Calculated properties

LaGaC in C2/m by DFT-r2SCAN -> plasma frequency 2.79 eV, rms Fermi velocity 5.36 ×10⁵ m/s, resistivity times mean free path 35.2 ×10⁻¹⁶ Ω m², lowest plasma frequency 2.20 eV, highest plasma frequency 3.07 eV, resistivity times mean free path along best axis 29.9 ×10⁻¹⁶ Ω m²
Y₄ScS₄ in I4/m by DFT-r2SCAN -> plasma frequency 3.52 eV, rms Fermi velocity 4.03 ×10⁵ m/s, resistivity times mean free path 17.2 ×10⁻¹⁶ Ω m², lowest plasma frequency 3.42 eV, highest plasma frequency 3.70 eV, resistivity times mean free path along best axis 15.1 ×10⁻¹⁶ Ω m²
Zr2Co3Ga in P63/mmc by DFT-r2SCAN -> plasma frequency 2.01 eV, rms Fermi velocity 2.36 ×10⁵ m/s, resistivity times mean free path 31.1 ×10⁻¹⁶ Ω m², lowest plasma frequency 1.63 eV, highest plasma frequency 2.61 eV, resistivity times mean free path along best axis 19.7 ×10⁻¹⁶ Ω m²
Nb₃Rh₃Pt₂ in Pmmm by DFT-r2SCAN -> plasma frequency 4.52 eV, rms Fermi velocity 4.64 ×10⁵ m/s, resistivity times mean free path 12.3 ×10⁻¹⁶ Ω m², lowest plasma frequency 3.39 eV, highest plasma frequency 5.23 eV, resistivity times mean free path along best axis 8.99 ×10⁻¹⁶ Ω m²
Zr₄CSb₂P in P-3m1 by DFT-r2SCAN -> plasma frequency 3.02 eV, rms Fermi velocity 3.61 ×10⁵ m/s, resistivity times mean free path 21.1 ×10⁻¹⁶ Ω m², lowest plasma frequency 2.96 eV, highest plasma frequency 3.15 eV, resistivity times mean free path along best axis 20.3 ×10⁻¹⁶ Ω m²
Ba₃Ag₄Zn₄ in Immm by DFT-r2SCAN -> plasma frequency 3.61 eV, rms Fermi velocity 4.67 ×10⁵ m/s, resistivity times mean free path 19.6 ×10⁻¹⁶ Ω m², lowest plasma frequency 3.45 eV, highest plasma frequency 3.80 eV, resistivity times mean free path along best axis 17.9 ×10⁻¹⁶ Ω m²
FePS in P2/m by DFT-r2SCAN -> plasma frequency 0.96 eV, rms Fermi velocity 2.33 ×10⁵ m/s, resistivity times mean free path 135 ×10⁻¹⁶ Ω m², lowest plasma frequency 0.50 eV, highest plasma frequency 1.13 eV, resistivity times mean free path along best axis 101 ×10⁻¹⁶ Ω m²
Rh₄Ge₃Sb in Pm by DFT-r2SCAN -> plasma frequency 3.59 eV, rms Fermi velocity 5.00 ×10⁵ m/s, resistivity times mean free path 21.2 ×10⁻¹⁶ Ω m², lowest plasma frequency 1.81 eV, highest plasma frequency 5.27 eV, resistivity times mean free path along best axis 10.9 ×10⁻¹⁶ Ω m²
Sc2TaIr5B2 in P4/mbm by DFT-r2SCAN -> plasma frequency 4.59 eV, rms Fermi velocity 6.39 ×10⁵ m/s, resistivity times mean free path 15.6 ×10⁻¹⁶ Ω m², lowest plasma frequency 1.11 eV, highest plasma frequency 7.79 eV, resistivity times mean free path along best axis 5.59 ×10⁻¹⁶ Ω m²
FeNiPt₂ in I4/mmm by DFT-r2SCAN -> plasma frequency 6.03 eV, rms Fermi velocity 4.69 ×10⁵ m/s, resistivity times mean free path 8.73 ×10⁻¹⁶ Ω m², lowest plasma frequency 6.00 eV, highest plasma frequency 6.04 eV, resistivity times mean free path along best axis 7.94 ×10⁻¹⁶ Ω m²
La₂Cu₃Zn in Fmmm by DFT-r2SCAN -> plasma frequency 4.54 eV, rms Fermi velocity 5.36 ×10⁵ m/s, resistivity times mean free path 13.6 ×10⁻¹⁶ Ω m², lowest plasma frequency 3.97 eV, highest plasma frequency 4.82 eV, resistivity times mean free path along best axis 12.3 ×10⁻¹⁶ Ω m²
Pd₅Sb in C2/m by DFT-r2SCAN -> plasma frequency 4.22 eV, rms Fermi velocity 4.88 ×10⁵ m/s, resistivity times mean free path 14.1 ×10⁻¹⁶ Ω m², lowest plasma frequency 4.06 eV, highest plasma frequency 4.46 eV, resistivity times mean free path along best axis 12.7 ×10⁻¹⁶ Ω m²